At the r2SCAN level, Mg2Rh3Ga (Cmmm, orthorhombic) shows an unscreened Drude plasma energy of 6.06 eV, a minimum unscreened ħω_p over polarizations of 5.90 eV, a ħω of the lowest plasmon of 17.94 eV, a Q_LSP (−ε′/ε″) at 633 nm of 0.19, an absorptance averaged over the solar spectrum in the opaque limit of 37 % and a VLT (10 nm film) of 31 %.
At the r2SCAN level, RbLiZrS3 (Cmcm) shows a me* along c of 0.33 m_e and an electron effective mass along the a axis of 0.52 m_e.
According to r2SCAN, MgRh4ZnAl2 (P4/mmm) has an absorptive part of the interband relative permittivity at 0.5 eV of 26, an absorptive part of the interband relative permittivity at 0.75 eV of 18, an absorptive part of the interband relative permittivity at 1 eV of 17, an absorptive part of the interband relative permittivity at 1.25 eV of 15, an absorptive part of the interband relative permittivity at 1.5 eV of 15 and an absorptive part of the interband relative permittivity at 2 eV of 15.
At the r²SCAN+U level, Li4CoIrO6 (C2, monoclinic) shows an EFG Vzz (Co) of -2.56 ×10²¹ V/m², an asymmetry parameter η of the Co EFG tensor of 0.75, an unsigned quadrupole coupling constant (QCC) of Co of 26.0 MHz and a position of the highest-frequency peak in the cobalt NQR spectrum of 5.23 MHz.
According to r²SCAN+rVV10 shifted to the HSE06 gap, TlAg2AlSe4 (I-4, tetragonal) has a refractive index n (λ → ∞) of 2.93, a high-frequency dielectric constant of 8.58, a n(589 nm) of 3.90, a birefringence in the long-wavelength limit of 0.010, a birefringence at a wavelength of 589 nm of 0.000 and a direct-transition absorption onset at α = 1 × 10⁴ cm⁻¹ of 1.09 eV.
At the HSE06 level, C8H13N3O5 (P2_1, monoclinic) shows a calculated min. direct gap of 6.18 eV and a calculated band-gap energy (incl. SOC) of 6.14 eV.
At the r2SCAN level, CaFeCuC (P4/nmm, tetragonal) shows a mean atomic volume of 15 Å³ per atom.
According to r2SCAN, RhIrZnSn (F-43m) has an unscreened Drude plasma energy of 4.97 eV, a ħω of the lowest plasmon of 18.27 eV, an absorptance averaged over the solar spectrum in the opaque limit of 46 %, a VLT (10 nm film) of 26 % and an interband ε2 averaged over 800–2500 nm of 22.
According to r2SCAN, Hf2Rh (I4/mmm, tetragonal) has a volume-normalized absorption cross section of a small nanosphere in water (400–700 nm) of 13 μm²/μm³ and a volume-normalized absorption cross section of a small nanosphere in water (700–1350 nm) of 6.1 μm²/μm³.
At the r²SCAN+U level, Mn3SnO8 (P63mc) shows a mn* parallel to the (001) plane of 1.4 m_e and a me* along c of 1.4 m_e.
According to r2SCAN, HfMnRhPt (I-4m2, tetragonal) has a logarithmic derivative of the magnetic moment with respect to volume of 0.25 and a bulk modulus of elasticity of 186 GPa.
According to r²SCAN+rVV10, K4CrPu3S8 (R-3m) has a saturation magnetization of 0.52 T.
At the r2SCAN level, Pd13S2 (P-1, triclinic) shows an average QTAIM atomic volume of Pd of 15.9 Å³ and an average QTAIM atomic volume of S of 11.8 Å³.
At the r2SCAN level, CaAgF4 (I4_1/a, tetragonal) shows a minimum silver–fluorine bond distance d_min of 2.09 Å and a minimum calcium–fluorine bond distance d_min of 2.30 Å.
At the r²SCAN+U+rVV10 shifted to the HSE06 gap level, RbTl2VBr6 (R-3) shows a calculated absorption onset energy minus bandgap of 0.15 eV, a direct-transition absorption onset at α = 10 × 10⁴ cm⁻¹ of 4.53 eV, a 589 nm absorption coefficient due to k-conserving transitions of 0.00 per μm and an ideal solar cell efficiency for a 0.5 μm thick absorber with direct absorption only of 8.2 %.
At the r2SCAN level, LaMgZn2Si2 (P-3m1, trigonal) shows an ε′(633 nm) of 3.3 and an imaginary dielectric function ε2(633 nm) of 23.